First-principles data

Calculations on an extra Ni atom in amorphous ZnSnO3 (charge +2, mean over cells) with r2SCAN meta-GGA (remark: not checked against measurements; a learned potential made the glass; a lower path may be missing) yield a migration barrier over 10 Å from the lowest-energy site of 1.92 eV. Calculations on one Y interstitial in phosphorus-doped silica glass with one P per eight Si (q = +1 e, averaged over the simulation cells) with PBEsol on r2SCAN geometries (remark: not checked against measurements; the glass is a bond-switching model; a lower path may be missing; charge or spin leaves the guest in some cells) yield a migration barrier over 10 Å from the lowest-energy site of 4.38 eV. With DD-PBE0 on r2SCAN geometries, we obtain for a single interstitial Mg atom in a-CaMgSi₂O₆ (q = +2 e, averaged over the simulation cells) (remark: not checked against measurements; a learned potential made the glass; a lower path may be missing) a migration barrier over 10 Å from the lowest-energy site of 2.25 eV. Calculations on an extra Co atom in amorphous ZrSiO4 (charge 0, mean over cells) with r2SCAN meta-GGA (remark: not checked against measurements; a learned potential made the glass; charge or spin leaves the guest in some cells) yield a migration barrier over 10 Å from the lowest-energy site of 1.56 eV. Calculations on a single interstitial In atom in a-Zr₂Al₂O₇ (q = +3 e, averaged over the simulation cells) with r2SCAN meta-GGA (remark: not checked against measurements; a learned potential made the glass; a lower path may be missing) yield a migration barrier over 10 Å from the lowest-energy site of 4.01 eV.